Simulation summary

When Pt2Ni2GeSi [P4mm] is calculated with DFT (PBEsol), the elastic stiffness coefficient c33 is 372.1 GPa, the elastic stiffness coefficient c44 is 49.71 GPa, the VRH Poisson's ratio is 0.373, the polycrystalline longitudinal sound velocity is 4.829 km/s, the transverse wave speed cT in a polycrystalline solid is 2.172 km/s and the θD from elastic constants is 310.4 K.